DFT results

Within r2SCAN+rVV10, Br3Tc in R-3 is found to have a theoretical least direct gap of 0.38 eV.